* CuZn2F8 in P-1, No. 2: r2SCAN+rVV10 heat of formation -1.94 eV/atom